DFT results

* tetragonal SrMgLaIn (P4mm), (110) face, 11.1 Å film: r²SCAN+SOC workfunction 3.07 eV
* Zr2TaS6, neutral Zr vacancy in a sheet, 27-atom cell: rev-vdW-DF2 (remark: doubtful) workfunction 6.57 eV
* tetragonal Zr4NbN4 (I4/m), (100) face, 7.1 Å film: r2SCAN workfunction 2.42 eV
* InAlSe3, As substituting for Se (next to 3 Al) in a sheet, 8.33% As: HSE06 (remark: doubtful) workfunction 6.54 eV
* monoclinic Au3Sn2Sb (C2/c), (001) face, 9.5 Å film: PBEsol workfunction 4.32 eV
* CoCu5Al4 (C2/m), (010) surface, 4.0 Å film: r2SCAN workfunction 4.62 eV
* cubic SiSn (I2_13), (001) face, 10.7 Å film, hydrogen-capped: r2SCAN workfunction 4.28 eV
* Ti2Mo3 (R-3m), (11-20) surface, 13.2 Å film: r2SCAN workfunction 4.63 eV
* TiSiNbGe3 (C2), (100) surface, 6.4 Å film: mBEEF workfunction 4.40 eV
* TaVWSi6 (Fmm2), (010) surface, 7.9 Å film: r²SCAN+D3(BJ)-ATM workfunction 4.33 eV
* tetragonal HfTaAg (P4/nmm), (110) face, 14.4 Å film: r2SCAN workfunction 4.45 eV
* CaPtZn3, slab model of the (110) surface, about 10 Å thick ({112} on the underlying tetragonal axes), with Li for the outermost Ca: HSE06 (remark: doubtful) workfunction 4.21 eV